Calculated properties

tetragonal Ca1 La9 Y2 (P4/mmm), neutral Y interstitial (Y_i), supercell of 24 atoms | r2SCAN+SOC | N(E) within ~0.4 eV of EF 1.218 states/eV per atom
La2Cu2O5 (Pbam), Zn substituting for Cu, 1 in 8 | PBEsol | N(E) within ~0.4 eV of EF 0.232 states/eV per atom
monoclinic Cd2 Te3 Zn1 (1 0 0) surface (C2), thickness t = 6.7 Å | r²SCAN | surface formation energy 0.30 J/m2
rhombohedral Ba2 La1 O6 Ta1 (R-3), Pd atom occupying a Ta lattice site (PdTa), 1 out of 4 | optB88-vdW (remark: doubtful: it includes the strain energy of another functional's geometry) | substitution energy 10.59 eV
tetragonal Ba1 Cu2 P2 (1 0 0) surface (P4/nmm), thickness t = 6.3 Å | EV93 | N(E) within ~0.2 eV of EF 0.544 states/eV per atom
hexagonal Nb1 O4 V1 (P-6m2), neutral antisite Nb on the vanadium sublattice (Nb_V), supercell of 24 atoms | EV93 | N(E) within ~0.4 eV of EF 0.487 states/eV per atom | spin polarization near the Fermi level -14.79 % | total spin magnetic moment of the cell 3.333 μB | largest single-site spin moment (m_max) 0.958 μB
monoclinic Al4 N8 Sc3 Y1 (Cm), neutral vacancy on the Sc sublattice (VSc) (site 2 of 3), 64 atoms per supercell, pure elements as reference | optB88-vdW (remark: doubtful: it includes the strain energy of another functional's geometry) | formation enthalpy 8.33 eV
orthorhombic C2 Co1 Ni11 Zn4 (Fmmm) | PBEsol | N(E) within ~0.4 eV of EF 0.689 states/eV per atom | spin polarization near the Fermi level -22.05 % | largest single-site spin moment (m_max) 1.204 μB | ΔE_mix vs. P4/mmm Ni6Zn2C and P4/mmm Co6Zn2C 18.03 meV atom⁻¹
trigonal Al3 Cu3 Ir2 (11-20) surface (P3m1), thickness t = 10.4 Å | r²SCAN | mean nearest-neighbour (NN) spacing 2.454 Å | film thickness measured between the outermost atomic centers 8.403 Å | shortest interatomic distance 2.367 Å
monoclinic Mo1 S8 Sn1 Zr2 (C2/m) | LDA | N(E) within ~0.4 eV of EF 0.395 states/eV per atom
cubic Al1 Au1 Zr1 (F-43m) | PBEsol | longitudinal sound velocity vl (polycrystalline) 4.893 km s⁻¹ | polycrystalline shear wave velocity 2.590 km s⁻¹ | θD from elastic constants 315.6 K
triclinic C6 Hf1 Ta4 V3 (P1) | r²SCAN | average volume per atom 11.8 Å^3/atom
tetragonal Ge1 Rh1 Zr4 (I422), Y atom occupying a Zr lattice site (YZr), 1 out of 16 | r2SCAN+SOC (remark: doubtful: it includes the strain energy of another functional's geometry) | substitution energy 0.42 eV
rhombohedral Co1 Ir1 (10-11) surface (R-3m), thickness t = 6.8 Å | HSE12 (remark: doubtful: it includes the strain energy of another functional's geometry) | surface formation energy 2.25 J/m2
tetragonal Fe3 Ti2 Zr1 (P4/mmm), Co atom occupying a Fe lattice site (CoFe) (next to 6 Fe, 4 Ti and 4 Zr), 1 out of 12 | PBEsol (remark: doubtful) | total spin magnetic moment of the cell 0.891 μB
trigonal B2 C2 Hf1 Sr1 (11-20) surface (P-3m1), thickness t = 7.4 Å | r²SCAN | N(E) within ~0.2 eV of EF 0.366 states/eV per atom